According to r2SCAN molecular dynamics, the recoil ejection of O from the surface of fluorinated monoclinic HfO2(-111) surface with 18.3 F atoms per nm² (O held by 3 O-Hf bonds to the surface, 1.84 Å below the outermost atom, knocked at 50° to the outward normal with a random open azimuth, 14.48 eV recoil, single trajectory, 1.31 nm² slab cell, 0 K) has a sphere-integrated magnetic moment on the O after 6.29 fs of 0.00 Bohr magnetons, a sphere-integrated magnetic moment on the O after 12.75 fs of 0.00 Bohr magnetons, a sphere-integrated magnetic moment on the O after 20.53 fs of 0.67 Bohr magnetons, a sphere-integrated magnetic moment on the O after 30.8 fs of 1.16 Bohr magnetons, a sphere-integrated magnetic moment on the O after 41.67 fs of 1.33 Bohr magnetons and a sphere-integrated magnetic moment on the O after 54.49 fs of 1.46 Bohr magnetons.